DFT results

compound  system  method  remark  result
elementary step cyclo[CH<sub>2</sub>CH<sub>2</sub>CH<sub>2</sub>CH<sub>2</sub>CHCH]* → cyclo[CH<sub>2</sub>CH<sub>2</sub>CH<sub>2</sub>CHCHCH]* + H* on the W(110) surface  -  optB88-vdW//rev-vdW-DF2  not checked against measurements  energy change of the surface reaction, each species adsorbed on its own -0.42 eV
dissociation step CH<sub>3</sub>C(CH<sub>2</sub>)CH<sub>2</sub>(ad) → C(CH2)3(ad) + H(ad) on the Ru(10-11) facet  tmm: trimethylenemethane  optB88-vdW//rev-vdW-DF2  not checked against measurements  energy change of the surface reaction, each species adsorbed on its own -0.42 eV
clean TiN(100)  reaction PhCOOH → C7H5O2* + H* (by O-H scission, with the H going to the surface's N; PhCOOH = benzoic acid), A = 1.16 nm² per cell  optB88-vdW//r2SCAN+rVV10  not checked against measurements  reaction energy from the separated reactants to the adsorbed products -2.01 eV
CH<sub>3</sub>NHC* → CH<sub>3</sub>NC* + H* on Cu(111)  -  RPBE//rev-vdW-DF2  not checked against measurements  energy change of the surface reaction, each species adsorbed on its own -0.05 eV
otherwise H-covered Si(001)-2×1, with its top layer of Ge  reaction SnH2* → Sn* + H2(g) (elimination from an adsorbed fragment; the group's H leaves with one of its own H atoms) bridging neighbouring atoms of two dimers in one row (Ge and Ge), 2.36 nm² cell  HSE06-D3(BJ)//r2SCAN+rVV10  not checked against measurements  E<sub>rxn</sub> to fully separated products 0.55 eV; reaction energy ΔE before by-product desorption, products adsorbed 0.41 eV; desorption energy of the volatile product 0.14 eV
the reaction CF2* → CF* + F* on Rh(211)  -  RPBE//rev-vdW-DF2  not checked against measurements  energy change of the surface reaction, each species adsorbed on its own -0.76 eV
surface reaction between MoO<sub>2</sub>Br<sub>2</sub>* and BH<sub>2</sub>* giving MoO<sub>2</sub>Br* and BH<sub>2</sub>Br* on molybdenum (321)  -  RPBE//rev-vdW-DF2  this method puts whole depositions too far uphill  energy change of the surface reaction, each species adsorbed on its own 1.01 eV
*CHCHCHCHCH → *CHCHCHCCH + *H on TaSi<sub>2</sub>(10-12) (Si-terminated)  -  RPBE//rev-vdW-DF2  not checked against measurements  energy change of the surface reaction, each species adsorbed on its own -0.15 eV
amorphous Ta2O5 with 4.7 OH per nm²  reaction SiMe2(NMe2)2 → SiC6H18N2(H)* (in which the surface's O-H bond parts, with what it took from the surface in brackets; SiMe2(NMe2)2 = bis(dimethylamino)dimethylsilane), 1.27 nm² cell  rev-vdW-DF2//r2SCAN+rVV10  not checked against measurements; one patch of a glass that a learned potential made; the slab has a lower form  reaction energy from the separated reactants to the adsorbed products -1.42 eV
scission of surface-bound SiICH<sub>2</sub>CHCH<sub>2</sub> into surface-bound CH<sub>2</sub>CHCH<sub>2</sub> and SiI on the Ni/Si termination of NiSi(111)  -  rev-vdW-DF2  not checked against measurements; the surface itself rearranges  energy change of the surface reaction, each species adsorbed on its own -0.72 eV
surface reaction CH<sub>3</sub>CH<sub>2</sub>CH<sub>2</sub>C_ads → CH<sub>3</sub>CH<sub>2</sub>CHC_ads + H_ads on RhAl(110), Al/Rh termination  -  r2SCAN+rVV10//rev-vdW-DF2  not checked against measurements  energy change of the surface reaction, each species adsorbed on its own -0.23 eV
amorphous Al2O3 with 7.2 OH per nm²  reaction [C8H17S]* + MoO2Cl2 → Cl* + [C8H17S]MoO2Cl at a full inhibitor layer of 1-octanethiol (bound by OctSH + OH* → C8H17S* + H2O; 4.5 per nm²), 1.11 nm² cell  rev-vdW-DF2//r2SCAN+rVV10  not checked against measurements; one patch of a glass that a learned potential made; the slab has a lower form  reaction energy from the separated reactants to the adsorbed products -0.73 eV; net reaction energy with reactants and products at infinite separation 0.24 eV
CCH<sub>2</sub>CH<sub>2</sub>CHCCH<sub>2</sub>CHC* → CCH<sub>2</sub>CH<sub>2</sub>CCCH<sub>2</sub>CHC* + H* on Ir(211)  -  r2SCAN+rVV10//rev-vdW-DF2  not checked against measurements  energy change of the surface reaction, each species adsorbed on its own -0.73 eV
organosilicate glass (SiCOH) with two methyl groups to three Si (modelled as Si27C18O45H54)  reaction Si-O + HCl → Si-Cl + H-O of one molecule with one Si-O bond, at one 1.63 Å bond picked for a low transition state, with the attacked Si bonded to 3 O and 1 C, and the leaving O to 2 Si at an angle of 140° to the bond  PBE0-D3(BJ) on r2SCAN+rVV10 geometries  the same calculation in r2SCAN+rVV10 missed its lab check on reaction energies; the glass is a bond-switching model  product-state energy with the free molecule plus empty glass as the zero of energy (negative = more stable) -0.23 eV
the reaction Ta(NH3)Cl4* → TaCl4* + NH3* on N-terminated ε-TaN(10-11)  -  r2SCAN+rVV10//rev-vdW-DF2  this method puts whole depositions too far uphill  energy change of the surface reaction, each species adsorbed on its own -0.95 eV
bare Co(0001)  reaction [C4H7O]* + HfCl4 → Cl* + [C4H7O]HfCl3* at a full inhibitor layer of butanal (bound by butanal → C4H7O* + ½ H2; 6.1 per nm²), 1.47 nm² cell  r2SCAN+rVV10  not checked against measurements  reaction energy from the separated reactants to the adsorbed products 1.94 eV
amorphous SiO<sub>2</sub> film surface with an areal OH density of 4.1/nm²  reaction [C11H19O2]* + Hf(NMe2)4 → NMe2* + [C11H19O2]Hf(NMe2)3 (Hf(NMe2)4 = tetrakis(dimethylamido)hafnium) at a full inhibitor layer of 2,2,6,6-tetramethyl-3,5-heptanedione (enol) (bound by Hthd + OH* → C11H19O2* + H2O; 1.4 per nm²), A = 1.45 nm² per cell  HSE06-D3(BJ)//r2SCAN+rVV10  not checked against measurements; one patch of a glass that a learned potential made; the reference layer relaxed to a lower form; the slab has a lower form  reaction energy from the separated reactants to the adsorbed products -1.13 eV; net reaction energy with reactants and products at infinite separation -0.70 eV
*C<sub>2</sub>H<sub>5</sub> → *CH<sub>3</sub>CH + *H on NiSi<sub>2</sub>(111) (Si-terminated)  -  RPBE//rev-vdW-DF2  not checked against measurements  energy change of the surface reaction, each species adsorbed on its own 1.16 eV
amorphous Si<sub>3</sub>N<sub>4</sub> with 4.3×10¹⁴ cm⁻² NH<sub>2</sub> and 4.3×10¹⁴ cm⁻² NH  reaction N-H* + Mo(cht)(CO)3 → N-Mo(CO)3(cht·H)* (Mo(cht)(CO)3 = tricarbonyl(cycloheptatriene)molybdenum), A = 1.16 nm² per cell  r2SCAN+rVV10  not checked against measurements; its edge-sharing tetrahedra may be unusually reactive; one patch of a glass that a learned potential made; the slab has a lower form  reaction energy from the separated reactants to the adsorbed products 0.34 eV
H scission step SiH<sub>2</sub>OC(CH<sub>3</sub>)(CHC(CH<sub>3</sub>)(O))* → SiHOC(CH<sub>3</sub>)(CHC(CH<sub>3</sub>)(O))* + H* on the Co/Si termination of CoSi<sub>2</sub>(110)  -  rev-vdW-DF2  not checked against measurements  energy change of the surface reaction, each species adsorbed on its own 0.14 eV
bare Si(001)-2×1 surface  reaction P (second layer) + Si (top layer) → P (top layer) + Si (second layer) (direct exchange between the top two layers; the two bonded atoms swap places directly, with no adatom or vacancy to help), A = 2.36 nm² per surface cell  HSE06-D3(BJ)//r2SCAN+rVV10  not checked against measurements; a bare dimer is flat rather than buckled in some state; a structure isn't fully relaxed; its electronic state is in doubt  reaction energy ΔE -0.60 eV
bare C54-TiSi<sub>2</sub>(001) slab  reaction MoCl5 → MoCl4* + Cl* at a full inhibitor layer of acetylacetone (enol) (bound by Hacac → C5H7O2* + H*; 2.6 per nm²), A = 1.57 nm² per cell  optB88-vdW//r2SCAN+rVV10  not checked against measurements; other bonds change too; the inhibitors move aside, over an unknown barrier; the slab has a lower form  reaction energy from the separated reactants to the adsorbed products -2.02 eV
reaction Rh(acac)(CO)2* → Rh(CH3C(O)CHC(CH2)O)(CO)2* + H* on Si-terminated MnP-type RhSi(011) (axes b < a < c)  acac: acetylacetonate  rev-vdW-DF2  this method puts whole depositions too far uphill  energy change of the surface reaction, each species adsorbed on its own -0.12 eV
the reaction Mo(NH3)F2* → MoF2* + NH3* on Mo/N-terminated β-Mo2N(001)  -  r2SCAN+rVV10//rev-vdW-DF2  this method puts whole depositions too far uphill; the program warned about an electronic state  energy change of the surface reaction, each species adsorbed on its own 0.05 eV